{"formula": "MgZr4Cu", "sg": "P4/mmm", "case": "neutral Cu vacancy, 24-atom cell, from the pure elements", "xc": "GGA-PBEsol", "formation energy E_f [eV]": 1.06}
{"formula": "MgLa3Ag4", "sg": "P4/mmm, No. 123", "case": "neutral magnesium-on-lanthanum antisite defect (Mg_La) (12-fold site), 32-atom supercell, referenced to the pure elements", "xc": "SevenNet-l3i5 (machine-learned potential)", "remark": "doubtful: the cell's symmetry or starting geometry may have kept it from a lower structure", "formation energy E_f [eV]": 0.09}